Computed values

compound  system  theory  remark  log10 k_fwd (k_fwd in s⁻¹, adsorbed reactant) at 250 °C
amorphous SiO2 with 4.1 OH per nm²  reaction O-H* + MoO2Br2 → O-MoOBr2(OH)*, 1.45 nm² cell, gas at 10 Pa  transition-state theory on HSE06-D3(BJ)//r2SCAN+rVV10  r2SCAN+rVV10 missed its lab check on sticking probabilities; one patch of a glass that a learned potential made; the slab has a lower form; with estimated vibrations  5.2